Simulation summary

Formula	Symmetry	Method	Atomic volume [Å³ per atom]
InGeS3	#162	r2SCAN+D3(BJ)	22.5
B2 CaCd	Pm-3m	PET-OMat-S (machine-learned potential)	28.6
titanium hafnium platinum selenide TiHf2PtSe8	#10	rev-vdW-DF2	23.3
Fe-Co compound Fe3Co4	#139	MACE-MPA-0 (machine-learned potential)	11.6